ωB97M-V with measured sublimation enthalpies and rev-vdW-DF2's formation energy of the solid predicts that the reaction NiCp2(g) + 4 SiH2I2(g) → NiSi2(s) + 2 CpH(g) + 2 SiI4(g) + 3 H2(g) (remark: this method missed its lab check) has a reaction enthalpy at 298 K of -2.00 eV.
ωB97M(2) with measured sublimation enthalpies and rev-vdW-DF2's formation energy of the solid predicts that the reaction 6 Al(CH3CH(CH2)CH3)3(g) + Ru(tmm)(CO)3(g) → RuAl6(s) + 7 CH3CH(CH3)CH3(g) + 12 CH3C(CH2)CH3(g) + 3 CO(g) + H2(g) (tmm: trimethylenemethane) (remark: the same calculation in ωB97M-V missed its lab check) has a reaction enthalpy at 298 K of 1.87 eV.
CCSD(T) with measured sublimation enthalpies and rev-vdW-DF2's formation energy of the solid predicts that the reaction Ti(N(CH3)2)4(g) + 3 SiH3Cl(g) → TiSi2(s) + SiHCl3(g) + 4 CH3NCH2(g) + 6 H2(g) has a reaction enthalpy at 298 K of 3.55 eV.
CCSD(T) with measured sublimation enthalpies and rev-vdW-DF2's formation energy of the solid predicts that the reaction 2 TiI4(g) + SiCl4(g) + 4 H2(g) → TiSi(s) + TiCl4(g) + 8 HI(g) has a reaction enthalpy at 298 K of 5.13 eV.
ωB97M(2) with measured sublimation enthalpies and rev-vdW-DF2's formation energy of the solid predicts that the reaction Ni(Me-amd)2(g) + SiH2I2(g) → NiSi(s) + 2 HMe-amd(g) + I2(g) (HMe-amd: N,N'-dimethylacetamidine, Me-amd: N,N'-dimethylacetamidinate) (remark: the same calculation in ωB97M-V missed its lab check) has a reaction enthalpy at 298 K of -0.28 eV.
ωB97M-V with measured sublimation enthalpies and rev-vdW-DF2's formation energy of the solid gives the reaction 13/3 Al(CH3)3(g) + TiI4(g) + 13/2 H2(g) → Al3Ti(s) + 4/3 AlI3(g) + 13 CH4(g) (remark: this method missed its lab check) a reaction enthalpy at 298 K of -9.41 eV.
CCSD(T) with measured sublimation enthalpies predicts that the reaction MoOCl3(g) + Al(CH3)3(g) → Mo(s) + AlCl3(g) + CO(g) + 1/2 H2(g) + 2 CH4(g) has a reaction enthalpy at 298 K of -3.46 eV.
CCSD(T) with measured sublimation enthalpies gives the reaction Rh(CH2CHCH2)(CO)2(g) + 17/2 O3(g) → Rh(s) + 3 CO2(g) + 2 CO(g) + 17/2 O2(g) + 5/2 H2O(g) a reaction enthalpy at 298 K of -31.49 eV.
ωB97M-V with measured sublimation enthalpies gives the reaction Ru(dmbd)(CO)3(g) + 1/2 (CH3)3CNH2(g) → Ru(s) + 3/2 dmbd(g) + 3/2 CO2(g) + 1/2 HCN(g) (dmbd: 2,3-dimethylbutadiene) (remark: this method missed its lab check) a reaction enthalpy at 298 K of 0.30 eV.
ωB97M(2) with measured sublimation enthalpies and rev-vdW-DF2's formation energy of the solid predicts that the reaction 2 NiCp(NO)(g) + SiCl4(g) + 8 H2(g) → Ni2Si(s) + 2 CpH(g) + 4 HCl(g) + 2 NH3(g) + 2 H2O(g) (remark: the same calculation in ωB97M-V missed its lab check) has a reaction enthalpy at 298 K of -4.02 eV.
CCSD(T) with measured sublimation enthalpies gives the reaction Ir(CH2CHCHCH2)Cp(g) + 18 H2O(g) → Ir(s) + 9 CO2(g) + 47/2 H2(g) a reaction enthalpy at 298 K of 6.35 eV.
CCSD(T) with measured sublimation enthalpies and rev-vdW-DF2's formation energy of the solid gives the reaction 3 Rh(Me-amd)(CO)2(g) + 4 SiH4(g) → Rh3Si4(s) + 3 CH3NCCH2(g) + 3 HCN(g) + 6 CO(g) + 25/2 H2(g) (Me-amd: N,N'-dimethylacetamidinate) a reaction enthalpy at 298 K of 4.01 eV.
ωB97M(2) with measured sublimation enthalpies and rev-vdW-DF2's formation energy of the solid predicts that the reaction MoH2Cp2(g) + 2 SiH2I2(g) → MoSi2(s) + CpH(g) + 5/2 C2H2(g) + 5/2 H2(g) + 4 I(g) (remark: the same calculation in ωB97M-V missed its lab check) has a reaction enthalpy at 298 K of 10.25 eV.
ωB97M-V with measured sublimation enthalpies and rev-vdW-DF2's formation energy of the solid gives the reaction 3 Mo(CO)6(g) + SiH3N(CH3)2(g) → Mo3Si(s) + CH3NCH2(g) + 18 CO(g) + 2 H2(g) (remark: this method missed its lab check) a reaction enthalpy at 298 K of 6.49 eV.
ωB97M(2) with measured sublimation enthalpies and rev-vdW-DF2's formation energy of the solid predicts that the reaction IrH(PF3)4(g) + 5/2 [AlCl3]2(g) + 13 H2(g) → IrAl(s) + 4 AlF3(g) + 15 HCl(g) + 4 PH3(g) (remark: the same calculation in ωB97M-V missed its lab check) has a reaction enthalpy at 298 K of 10.44 eV.
ωB97M-V with measured sublimation enthalpies predicts that the reaction Ni(CH2CHCH2)2(g) → Ni(s) + CH3CHCH2(g) + CH2CCH2(g) (remark: this method missed its lab check) has a reaction enthalpy at 298 K of -0.54 eV.